DFT results

We ran PBEsol+DMFT on Ni$_3$Pd (R$\bar{3}$m, #166) and found that its maximum PM-phase persistent d-shell moment is 0.446 μB, its largest instantaneous d-shell moment m$_{inst}$ is 1.054 μB and its mass enhancement m*/m is 2.596. We ran PBEsol+DMFT on Fe substituting for Pt (next to 12 Pt) in MgPt7 (Fm-3m) (3.57% Fe) and found that its maximum PM-phase persistent d-shell moment is 2.698 μB and its largest instantaneous d-shell moment m$_{inst}$ is 2.907 μB. We ran PBEsol+DMFT on PPd$_2$ (Fm$\bar{3}$m, #225) and found that its maximum PM-phase persistent d-shell moment is 0.032 μB, its largest instantaneous d-shell moment m$_{inst}$ is 0.801 μB and its mass enhancement m*/m is 1.043. When Co$_2$Ni$_2$Pd (I4/mmm, #139) is calculated with PBEsol+DMFT, the maximum PM-phase persistent d-shell moment is 1.501 μB, the largest instantaneous d-shell moment m$_{inst}$ is 1.837 μB and the mass enhancement m*/m is 3.838. We ran PBEsol+DMFT on a (100) film of Mn3Ga2Al2 (about 8 Å thick (on the ordered crystal's own axes), with Sn for the outermost Al) and found that its maximum PM-phase persistent d-shell moment is 3.081 μB and its largest instantaneous d-shell moment m$_{inst}$ is 3.316 μB. We ran PBEsol+DMFT on Al$_3$HfNi$_4$ (P4/mmm, #123) and found that its maximum PM-phase persistent d-shell moment is 0.051 μB and its largest instantaneous d-shell moment m$_{inst}$ is 0.983 μB. We ran PBEsol+DMFT on CoK$_2$S$_2$ (Ibam, #72) (remark: not the ground state) and found that its maximum PM-phase persistent d-shell moment is 2.823 μB and its largest instantaneous d-shell moment m$_{inst}$ is 2.860 μB. We ran PBEsol+DMFT on a neutral Ca vacancy defect in CaNiSb$_2$ (P4/nmm, #129) (32-site supercell) and found that its maximum PM-phase persistent d-shell moment is 0.070 μB and its largest instantaneous d-shell moment m$_{inst}$ is 0.963 μB.